The recoil ejection of MoH from the surface of initially bare Mo(110), then modified (added H: 10.7 per nm²) (kick along the outward normal to the group MoH as a whole with ligands that it shared with its neighbours, which has 10 Mo-Mo, 2 Mo-H and 2 H-Mo bonds to the surface and whose Mo lies 1.06 Å below the highest atom, 0.84 nm² cell at 0 K, one trajectory after a recoil of 8.915 eV, the departing fragment being the kicked atoms with any ligands that hung on them, less any that have broken away) was studied in r2SCAN molecular dynamics, where its force pulling the departing fragment back (at 132.98 fs) equals 0.47 eV/Å, its force pulling the departing fragment back (at 170.59 fs) equals -0.05 eV/Å and its force pulling the departing fragment back (at 207.7 fs) equals 0.23 eV/Å.

Within r2SCAN molecular dynamics, the recoil ejection of HfF from the surface of surface-fluorinated monoclinic HfO2(-111) (F areal density 18.3 nm⁻²) (kick 25° from the outward normal at a random open azimuth to the group HfF as a whole, which has 3 Hf-O and 4 Hf-F bonds to the surface and whose Hf lies 1.78 Å below the highest atom, 1.31 nm² cell at 0 K, one trajectory after a recoil of 13.0 eV, the departing fragment being the kicked atoms with any ligands that hung on them, less any that have broken away) (remark: may be off, as the trajectory didn't conserve energy well) is found to have a force pulling the departing fragment back (at 183.6 fs) of 0.61 eV/Å, a force pulling the departing fragment back (at 226.28 fs) of 2.24 eV/Å, a force pulling the departing fragment back (at 308.32 fs) of -0.03 eV/Å and a force pulling the departing fragment back (at 386.67 fs) of 3.74 eV/Å.

Within r2SCAN molecular dynamics, the recoil ejection of Ge from the surface of p(2×2)-reconstructed Ge(100) slab (initially adsorbate-free, tilted dimers) with O added at a surface density of 3.1 nm⁻² (kick along the outward normal to the Ge atom, which has 1 Ge-Ge and 3 Ge-O bonds to the surface and is outermost, 1.28 nm² cell at 0 K, one trajectory after a recoil of 4.322 eV, the departing fragment being the kicked atoms with any ligands that hung on them, less any that have broken away) (remark: may be off, as the trajectory didn't conserve energy well) is found to have a force pulling the departing fragment back (at 235.39 fs) of 1.10 eV/Å.

The recoil ejection of Si(OH)2 from the surface of amorphous SiO2 with 2.1 OSiMe3 and 2.1 OH per nm² (kick along the outward normal to the group Si(OH)2 as a whole, which has 2 Si-O bonds to the surface and whose Si lies 4.83 Å below the highest atom, 1.45 nm² cell at 0 K, one trajectory after a recoil of 17.43 eV, the departing fragment being the kicked atoms with any ligands that hung on them, less any that have broken away) was studied in r2SCAN molecular dynamics (remark: may be off, as the trajectory didn't conserve energy well; a learned potential made the glass), where its force pulling the departing fragment back (at 7.37 fs) equals 6.29 eV/Å, its force pulling the departing fragment back (at 14.98 fs) equals 7.95 eV/Å, its force pulling the departing fragment back (at 24.79 fs) equals 7.89 eV/Å, its force pulling the departing fragment back (at 35.83 fs) equals 1.88 eV/Å, its force pulling the departing fragment back (at 49.29 fs) equals 3.70 eV/Å and its force pulling the departing fragment back (at 65.87 fs) equals 1.52 eV/Å.